Simulation summary

CaAg2ZnF8 [#12]; r²SCAN; unit-cell edge length a: 7.209 Å; cell parameter along the b axis: 6.888 Å; lattice parameter c: 6.944 Å
NbTeBr3 [#13], neutral Br-site vacancy (site 1 of 3), 40-atom supercell, referenced to the pure elements; rVV10; E_form: 2.67 eV